compound  space group  functional  remark  mixing enthalpy with respect to Pmmn ScInN2 and Pmmn ScAlN2 [meV/atom]
Sc2AlInN4  Pmm2  PBEsol  doubtful: the cell and its end members may not have kept one structure  63.83